DFT results

Li4GaF7 (lithium gallium fluoride) [F-43m] / G₀W₀@r2SCAN / theoretical smallest vertical QP gap minus fundamental QP gap (G₀W₀ without e–h interaction): 0.00 eV
Bi3ScO6 [R-3] / G₀W₀@r2SCAN / theoretical smallest vertical QP gap minus fundamental QP gap (G₀W₀ without e–h interaction): 0.14 eV
CaSnO3 [Pnma] / G₀W₀@r2SCAN / theoretical smallest vertical QP gap minus fundamental QP gap (G₀W₀ without e–h interaction): 0.11 eV
ZnBeSe2 (zinc beryllium selenide) [I-42d] / G₀W₀@r2SCAN / theoretical smallest vertical QP gap minus fundamental QP gap (G₀W₀ without e–h interaction): 0.00 eV
Zn3Se2S [Cc] / G₀W₀@r2SCAN / theoretical smallest vertical QP gap minus fundamental QP gap (G₀W₀ without e–h interaction): 0.00 eV
Ca3BN3 [P4/mmm] / G₀W₀@r2SCAN / theoretical smallest vertical QP gap minus fundamental QP gap (G₀W₀ without e–h interaction): 0.01 eV
Bi2GeSe4 [R3m] / G₀W₀@r2SCAN / theoretical smallest vertical QP gap minus fundamental QP gap (G₀W₀ without e–h interaction): 0.02 eV
DyHfF7 [P21] / G₀W₀@r2SCAN (remark: 4f levels left out) / theoretical smallest vertical QP gap minus fundamental QP gap (G₀W₀ without e–h interaction): 0.04 eV
BaSc2Te4 (barium scandium telluride) [Pnma] / G₀W₀@r2SCAN / theoretical smallest vertical QP gap minus fundamental QP gap (G₀W₀ without e–h interaction): 0.00 eV
BaSn3O4 [P21/c] / G₀W₀@r2SCAN / theoretical smallest vertical QP gap minus fundamental QP gap (G₀W₀ without e–h interaction): 0.07 eV
K2ZnGe2O6 [C2221] / G₀W₀@r2SCAN / theoretical smallest vertical QP gap minus fundamental QP gap (G₀W₀ without e–h interaction): 0.00 eV
ordered Hg0.25Cd0.75Se [P-43m] / G₀W₀@r2SCAN / theoretical smallest vertical QP gap minus fundamental QP gap (G₀W₀ without e–h interaction): 0.00 eV
HgZn2Te3 (mercury zinc telluride) [Cc] / G₀W₀@r2SCAN / theoretical smallest vertical QP gap minus fundamental QP gap (G₀W₀ without e–h interaction): 0.00 eV
Ti3SnO8 (titanium tin oxide) [P2] / G₀W₀@r2SCAN / theoretical smallest vertical QP gap minus fundamental QP gap (G₀W₀ without e–h interaction): 0.20 eV
Mg2HgS3 (magnesium mercury sulfide) [Fdd2] / G₀W₀@r2SCAN / theoretical smallest vertical QP gap minus fundamental QP gap (G₀W₀ without e–h interaction): 0.00 eV
Al2MoO6 (aluminum molybdenum oxide) [P42/mnm] / G₀W₀@r2SCAN / theoretical smallest vertical QP gap minus fundamental QP gap (G₀W₀ without e–h interaction): 0.00 eV
Mg3TeO6 [R-3] / G₀W₀@r2SCAN / theoretical smallest vertical QP gap minus fundamental QP gap (G₀W₀ without e–h interaction): 0.24 eV
Mg5Te4S [I-4m2] / G₀W₀@r2SCAN / theoretical smallest vertical QP gap minus fundamental QP gap (G₀W₀ without e–h interaction): 0.00 eV
Zn3WN4 (zinc tungsten nitride) [Pmn21] / G₀W₀@r2SCAN / theoretical smallest vertical QP gap minus fundamental QP gap (G₀W₀ without e–h interaction): 0.25 eV
Au(SO2)(AsF6) [P21/c] / G₀W₀@r2SCAN / theoretical smallest vertical QP gap minus fundamental QP gap (G₀W₀ without e–h interaction): 0.02 eV
LiNbO3-type MgGeO3 / G₀W₀@r2SCAN / theoretical smallest vertical QP gap minus fundamental QP gap (G₀W₀ without e–h interaction): 0.07 eV
ZnAl4As4Se [R3m] / G₀W₀@r2SCAN / theoretical smallest vertical QP gap minus fundamental QP gap (G₀W₀ without e–h interaction): 0.31 eV
corundum-type Mg4Ta2O9 / G₀W₀@r2SCAN / theoretical smallest vertical QP gap minus fundamental QP gap (G₀W₀ without e–h interaction): 0.00 eV
Ag(SO2)(AsF6) [P21/c] / G₀W₀@r2SCAN / theoretical smallest vertical QP gap minus fundamental QP gap (G₀W₀ without e–h interaction): 0.00 eV